First-principles data

We ran r2SCAN+rVV10 on Y3Ag3ZrSe8 in R-3m and found that its Ag 4d electron count per atom (filled states) is 9.9, its barycentre of the filled part of the Ag 4d band referenced to the valence band edge Ev is -3.09 eV, its Y 4d electron count per atom (filled states) is 1.8, its Zr 4d electron count per atom (filled states) is 2.5, its Se 4p electron count per atom (filled states) is 4.7 and its barycentre of the filled part of the Se 4p band referenced to the valence band edge Ev is -2.50 eV.
We ran r2SCAN+rVV10 on C13H13OP in No. 7 and found that its single-crystal elastic constant C46 is 0.4 GPa.
When CsIn2PuBr6 in No. 1 is calculated with r2SCAN+rVV10 shifted to the HSE06 gap, the energy at which direct absorption first reaches 1 per micrometre is 2.92 eV, the calculated absorption edge offset above Eg is 0.19 eV, the energy at which direct absorption first reaches 10 per micrometre is 5.06 eV, the direct contribution to the absorption coefficient at 589 nm is 0.00 per μm and the limiting efficiency of a 0.5-micrometre-thick solar cell based on the direct absorption spectrum is 3.5 %.
We ran DFT (r2SCAN) on Ca10(PO4)6S in No. 147 and found that its inverse volume compressibility is 88.4 GPa.
We ran DFT (r2SCAN) on Hf5B6 in No. 65 and found that its N_5d(EF) of Hf in states/(eV·Hf atom) is 0.55 and its N_2p(EF) of B in states/(eV·B atom) is 0.080.
We ran DFT (r2SCAN) on Zr2NbRu in P4/mmm and found that its hyperbolic window width is 0.00 eV and its average interband ε₂ between 800 and 2500 nm is 43.
When Ca4As2Se in No. 227 is calculated with r2SCAN+rVV10, the electron band mass is 0.43 m_0.
We ran DFT (r2SCAN) on La3Rh4Zn7 in No. 12 and found that its volume-normalised absorption cross-section of a small spherical particle in water over 400–700 nm is 16 μm²/μm³ and its volume-normalised absorption cross-section of a small spherical particle in water over 700–1350 nm is 5.0 μm²/μm³.
When Tl3WBr2Cl6 in No. 2 is calculated with hybrid DFT (HSE06), the calculated bandgap is 0.88 eV.
We ran DFT (r2SCAN) on NiPt4CuGa2 in P4/mmm and found that its mean atomic volume is 13.9 Å3/atom.
When Y5RuBi2 in No. 62 is calculated with r2SCAN+rVV10, the zz component of the Ru electric-field-gradient tensor in its principal axis system is 5.22 ×10²¹ V/m², the Ru quadrupolar asymmetry parameter ηQ is 0.73, the magnitude of the Ru quadrupole coupling constant is 58.1 MHz, the maximum ruthenium nuclear quadrupole resonance (NQR) frequency is 16.1 MHz, the zz component of the Bi electric-field-gradient tensor in its principal axis system is -10.8 ×10²¹ V/m² and the Bi quadrupolar asymmetry parameter ηQ is 0.95.
We ran r2SCAN+rVV10 on C10H8Ag3ClN2O4S2 in No. 15 and found that its me*[010] is 2.5 m_0, its me* (8° from [001]) is 3.0 m_0 and its effective mass of electrons at an angle of 8° to the normal of the (100) plane is 12 m_0.
We ran r2SCAN+U on TiW(PO4)3 in No. 161 and found that its average QTAIM atomic volume of Ti is 6.7 Å³, its average QTAIM atomic volume of W is 9.6 Å³, its average QTAIM atomic volume of P is 2.8 Å³ and its average QTAIM atomic volume of O is 16.1 Å³.
We ran DFT (r2SCAN) on Eu2BN2I in No. 11 and found that its absolute difference between majority- and minority-spin VBM energies is 2.94 eV and its E_CBM(opposite spin) − E_CBM is 0.18 eV.
When Y3Ir3Si2 in No. 62 is calculated with DFT (r2SCAN), the Y 4d electron count per atom (filled states) is 2.0, the occupied Y 4d band center relative to the Fermi level is -2.59 eV, the Ir 5d electron count per atom (filled states) is 8.1, the occupied Ir 5d band center relative to the Fermi level is -2.87 eV, the Si 3p electron count per atom (filled states) is 2.9 and the occupied Si 3p band center relative to the Fermi level is -3.87 eV.
We ran DFT (r2SCAN) on Zr6Ir7Al16 in No. 225 and found that its ⟨q_Bader⟩(Zr) is 1.26 e, its ⟨q_Bader⟩(Ir) is -4.89 e and its ⟨q_Bader⟩(Al) is 1.67 e.